DFT results

- EuMnBi2 (I4/mmm): r2SCAN+rVV10 electrons per atom (filled shells, Eu 5d) 1.7, electrons per atom (filled shells, Eu 4f) 6.9, band centre from the Fermi level (filled shells, Eu 4f) -0.21 eV, electrons per atom (filled shells, Mn 3d) 5.5, band centre from the Fermi level (filled shells, Mn 3d) -3.82 eV, electrons per atom (filled shells, Bi 6s) 1.7
- PtRhSnO6 (P42nm): DFT-r2SCAN electrons per atom (filled shells, Sn 5p) 0.8, band centre from the valence band top (filled shells, Sn 5p) -5.43 eV, electrons per atom (filled shells, O 2p) 4.9, band centre from the valence band top (filled shells, O 2p) -4.11 eV
- Ag2 La6 Ru1 (P2_1/c): DFT-r2SCAN electrons per atom (filled shells, Ag 4d) 9.7, band centre from the Fermi level (filled shells, Ag 4d) -5.14 eV
- Al4 Ni15 Sb1 (P4/mmm): DFT-r2SCAN electrons per atom (filled shells, Sb 5p) 3.5, band centre from the Fermi level (filled shells, Sb 5p) -5.53 eV
- C18H48GeSi3Sn (R3): r2SCAN+rVV10 electrons per atom (filled shells, Sn 5s) 1.2, band centre from the valence band top (filled shells, Sn 5s) -5.76 eV, electrons per atom (filled shells, Sn 5p) 2.0, electrons per atom (filled shells, Ge 4s) 1.3, band centre from the valence band top (filled shells, Ge 4s) -7.33 eV, electrons per atom (filled shells, Ge 4p) 3.1
- As3 Be3 Cl1 Li4 O12 (P-43n): DFT-r2SCAN electrons per atom (filled shells, As 4s) 0.6, band centre from the valence band top (filled shells, As 4s) -8.05 eV, electrons per atom (filled shells, As 4p) 1.2, band centre from the valence band top (filled shells, As 4p) -4.38 eV, electrons per atom (filled shells, O 2p) 5.0, band centre from the valence band top (filled shells, O 2p) -2.01 eV
- C2H6N4S (C2/c): r2SCAN+rVV10 electrons per atom (filled shells, C 2p) 2.0, band centre from the valence band top (filled shells, C 2p) -6.49 eV, electrons per atom (filled shells, H 1s) 0.5, band centre from the valence band top (filled shells, H 1s) -7.96 eV, electrons per atom (filled shells, N 2p) 4.0, band centre from the valence band top (filled shells, N 2p) -5.25 eV
- Au3 Ge4 La2 Pd1 (P4mm): DFT-r2SCAN electrons per atom (filled shells, La 5d) 2.1, band centre from the Fermi level (filled shells, La 5d) -2.66 eV, electrons per atom (filled shells, La 4f) 0.2, band centre from the Fermi level (filled shells, La 4f) -1.88 eV, electrons per atom (filled shells, Pd 4d) 9.2, band centre from the Fermi level (filled shells, Pd 4d) -3.92 eV
- As4 Cu1 Zr2 (P-4m2): DFT-r2SCAN electrons per atom (filled shells, Zr 4d) 3.0, band centre from the Fermi level (filled shells, Zr 4d) -3.26 eV, electrons per atom (filled shells, Cu 3d) 9.7, band centre from the Fermi level (filled shells, Cu 3d) -3.63 eV, electrons per atom (filled shells, As 4s) 1.6, band centre from the Fermi level (filled shells, As 4s) -11.56 eV
- ZrIn2 (Cmmm): DFT-r2SCAN electrons per atom (filled shells, Zr 4d) 3.2, band centre from the Fermi level (filled shells, Zr 4d) -1.84 eV, electrons per atom (filled shells, In 5s) 1.1, band centre from the Fermi level (filled shells, In 5s) -5.99 eV, electrons per atom (filled shells, In 5p) 2.1, band centre from the Fermi level (filled shells, In 5p) -3.33 eV
- C14H18I2N2 (P2_1/c): r2SCAN+rVV10 electrons per atom (filled shells, C 2p) 2.7, band centre from the valence band top (filled shells, C 2p) -5.69 eV, electrons per atom (filled shells, H 1s) 0.7, band centre from the valence band top (filled shells, H 1s) -6.10 eV, electrons per atom (filled shells, N 2p) 2.6, band centre from the valence band top (filled shells, N 2p) -6.69 eV
- As3 Ba2 Cu1 (Fmmm): r2SCAN+rVV10 electrons per atom (filled shells, As 4p) 4.2, band centre from the Fermi level (filled shells, As 4p) -2.56 eV
- Cl6 Er1 Li1 Rb2 (Fm-3m): r2SCAN+rVV10 electrons per atom (filled shells, Rb 4p) 6.0, band centre from the valence band top (filled shells, Rb 4p) -8.60 eV, electrons per atom (filled shells, Er 5d) 1.8, electrons per atom (filled shells, Cl 3p) 5.6, band centre from the valence band top (filled shells, Cl 3p) -1.24 eV
- Ca2 In1 Ir1 O6 (P2_1/c): DFT-r2SCAN electrons per atom (filled shells, In 5s) 0.5, band centre from the valence band top (filled shells, In 5s) -6.64 eV, electrons per atom (filled shells, In 5p) 0.7, band centre from the valence band top (filled shells, In 5p) -4.90 eV, electrons per atom (filled shells, Ir 5d) 6.3, band centre from the valence band top (filled shells, Ir 5d) -4.55 eV
- Cd1 Cl5 Cs1 In2 (I4/mcm): r2SCAN+rVV10 electrons per atom (filled shells, In 5p) 0.8, electrons per atom (filled shells, Cl 3p) 5.6, band centre from the valence band top (filled shells, Cl 3p) -2.86 eV
- Ca1 Cr1 O6 Si2 (C2/c): r2SCAN+U electrons per atom (filled shells, Cr 3d) 4.4, band centre from the valence band top (filled shells, Cr 3d) -2.19 eV, electrons per atom (filled shells, Si 3p) 0.9, band centre from the valence band top (filled shells, Si 3p) -8.01 eV, electrons per atom (filled shells, O 2p) 5.1, band centre from the valence band top (filled shells, O 2p) -6.29 eV
- NiPd2Cu2 (C2/m): DFT-r2SCAN electrons per atom (filled shells, Ni 3d) 8.8, band centre from the Fermi level (filled shells, Ni 3d) -1.76 eV, electrons per atom (filled shells, Pd 4d) 9.4, band centre from the Fermi level (filled shells, Pd 4d) -3.02 eV, electrons per atom (filled shells, Cu 3d) 9.8, band centre from the Fermi level (filled shells, Cu 3d) -2.46 eV
- Al3 Ga1 Ge2 W3 (C2): DFT-r2SCAN electrons per atom (filled shells, Al 3p) 2.1, band centre from the Fermi level (filled shells, Al 3p) -4.34 eV, electrons per atom (filled shells, Ge 4s) 1.2, band centre from the Fermi level (filled shells, Ge 4s) -9.12 eV, electrons per atom (filled shells, Ge 4p) 2.8, band centre from the Fermi level (filled shells, Ge 4p) -4.17 eV
- Nd7NiBr12 (R-3): r2SCAN+rVV10 electrons per atom (filled shells, Nd 5d) 2.0, band centre from the valence band top (filled shells, Nd 5d) -2.93 eV, electrons per atom (filled shells, Ni 3d) 8.6, band centre from the valence band top (filled shells, Ni 3d) -2.37 eV, electrons per atom (filled shells, Br 4p) 5.4, band centre from the valence band top (filled shells, Br 4p) -4.94 eV
- Am5 Na1 Se8 (I-4): r2SCAN+rVV10 electrons per atom (filled shells, Am 6d) 2.0, electrons per atom (filled shells, Am 5f) 6.5, band centre from the Fermi level (filled shells, Am 5f) -0.73 eV, electrons per atom (filled shells, Se 4p) 4.4, band centre from the Fermi level (filled shells, Se 4p) -2.53 eV
- Co2 Cu1 Ni1 (R-3m): DFT-r2SCAN electrons per atom (filled shells, Co 3d) 7.8, band centre from the Fermi level (filled shells, Co 3d) -2.83 eV, electrons per atom (filled shells, Ni 3d) 8.8, band centre from the Fermi level (filled shells, Ni 3d) -2.36 eV, electrons per atom (filled shells, Cu 3d) 9.8, band centre from the Fermi level (filled shells, Cu 3d) -3.17 eV
- Cl2 H1 Na1 (R-3m): DFT-r2SCAN electrons per atom (filled shells, H 1s) 0.5, band centre from the valence band top (filled shells, H 1s) -4.55 eV, electrons per atom (filled shells, Cl 3p) 5.6, band centre from the valence band top (filled shells, Cl 3p) -0.89 eV
- Br6 Co7 O12 Te4 (C2/c): r2SCAN+U electrons per atom (filled shells, Br 4p) 5.6, band centre from the valence band top (filled shells, Br 4p) -1.53 eV, electrons per atom (filled shells, O 2p) 5.1, band centre from the valence band top (filled shells, O 2p) -3.48 eV
- ordered Ba0.5Sr0.5PdP (P-3m1): DFT-r2SCAN electrons per atom (filled shells, Ba 5p) 6.0, band centre from the Fermi level (filled shells, Ba 5p) -13.17 eV, electrons per atom (filled shells, Pd 4d) 9.4, band centre from the Fermi level (filled shells, Pd 4d) -2.96 eV, electrons per atom (filled shells, P 3p) 4.3, band centre from the Fermi level (filled shells, P 3p) -2.50 eV
- Cu3 S1 Te3 V1 (R3m): DFT-r2SCAN electrons per atom (filled shells, Te 5p) 4.5, band centre from the valence band top (filled shells, Te 5p) -3.17 eV, electrons per atom (filled shells, S 3p) 4.7, band centre from the valence band top (filled shells, S 3p) -4.42 eV
- Ruddlesden–Popper LiLaTiO4: DFT-r2SCAN electrons per atom (filled shells, La 5d) 1.1, band centre from the valence band top (filled shells, La 5d) -2.04 eV, electrons per atom (filled shells, La 4f) 0.2, band centre from the valence band top (filled shells, La 4f) -1.17 eV, electrons per atom (filled shells, Ti 3d) 2.0, band centre from the valence band top (filled shells, Ti 3d) -3.24 eV
- lanthanum oxide nitrate (Pmmn): DFT-r2SCAN electrons per atom (filled shells, O 2p) 4.5, band centre from the valence band top (filled shells, O 2p) -2.67 eV
- Cu4 Mg1 Y1 (F-43m): DFT-r2SCAN electrons per atom (filled shells, Y 4d) 2.6, band centre from the Fermi level (filled shells, Y 4d) -2.53 eV, electrons per atom (filled shells, Cu 3d) 9.8, band centre from the Fermi level (filled shells, Cu 3d) -3.17 eV
- NdZnAsO (P4/nmm): DFT-r2SCAN electrons per atom (filled shells, Nd 5d) 1.4, band centre from the valence band top (filled shells, Nd 5d) -4.16 eV, electrons per atom (filled shells, Zn 3d) 10, band centre from the valence band top (filled shells, Zn 3d) -7.42 eV, electrons per atom (filled shells, As 4s) 1.7, band centre from the valence band top (filled shells, As 4s) -10.76 eV
- La2Ir4Sn3Ge (P-4m2): DFT-r2SCAN electrons per atom (filled shells, La 5d) 2.1, band centre from the Fermi level (filled shells, La 5d) -2.55 eV, electrons per atom (filled shells, La 4f) 0.2, band centre from the Fermi level (filled shells, La 4f) -1.72 eV, electrons per atom (filled shells, Ir 5d) 8.2, band centre from the Fermi level (filled shells, Ir 5d) -2.60 eV
- Zr5In4Al (P4/mmm): DFT-r2SCAN electrons per atom (filled shells, Zr 4d) 3.1, band centre from the Fermi level (filled shells, Zr 4d) -1.60 eV, electrons per atom (filled shells, In 5s) 1.1, band centre from the Fermi level (filled shells, In 5s) -6.17 eV, electrons per atom (filled shells, In 5p) 2.3, band centre from the Fermi level (filled shells, In 5p) -2.79 eV
- Ca1 Ge1 In1 Pt2 (P4/nmm): DFT-r2SCAN electrons per atom (filled shells, Ge 4s) 1.5, band centre from the Fermi level (filled shells, Ge 4s) -9.44 eV, electrons per atom (filled shells, Ge 4p) 3.1, band centre from the Fermi level (filled shells, Ge 4p) -4.08 eV